Computed values

pristine molybdenum (110) substrate, surface Mo atom (bonded to 10 Mo, and to Ru of the adsorbate; 0.1 Å above the adsorbate-free surface's top heavy atom; one of 4 alike) beside the adsorbed product of the step RuCp2 → Ru(C5H5)* + C5H5*, coverage 0.89 per nm² | RPBE ΔSCF on r2SCAN+rVV10 geometries (remark: its lab check passed, but had no case like this; the product may have lower forms) | BE(Mo 3d5/2) relative to the Fermi edge with single-line experimental calibration 227.78 eV | Mo 3d5/2 core-level shift with respect to the substrate line -0.11 eV